Calculated properties

At the PBEsol level, Si: silicon with 1 B and 1 H added, and 3 Si removed, structure 83932b shows an energy from the start of -1.54 eV.

At the PBEsol level, Cu: the Cu(111) surface with 1 O and 1 Si added, structure 3d9686 shows an energy from the start of -0.02 eV.

According to PBEsol, SiC: 4H-SiC with 1 O added, and 2 C and 1 Si removed, in charge state +2, structure 20e6bd has an energy from the start of -2.97 eV.

At the PBEsol level, Ru: the Ru(0001) surface with 4 N added, structure 92b46c shows an energy from the start of -0.76 eV.

According to PBEsol, SiO2: α-quartz with 2 C, 1 O and 2 H added, structure 758097 has an energy from the start of -7.78 eV.

At the PBEsol level, GaN: GaN with 1 O added, and 1 Ga and 1 N removed, in charge state −1, structure 917f58 shows an energy from the start of -1.12 eV.

At the PBEsol level, Ge: the Ge(001) surface with 3 P and 3 H added, structure aaebde shows an energy from the start of -0.10 eV.

According to r²SCAN, InP: the InP(110) surface with 1 Cl, 1 S and 2 H added, structure 92be85 has an energy from the start of -0.64 eV.